First-principles data

## CoPtSi$_4$ (P4/mmm), external pressure of 3 GPa
PBEsol results
V/N: 13.8 Å3/atom